We ran r2SCAN on Y$_3$Ge [Pnma] (treated as non-magnetic) and found that its volume is 28.5 Å^3/atom.

When PbP$_2$S$_6$ [R3] is calculated with r²SCAN+rVV10, the volume is 23.3 Å^3/atom.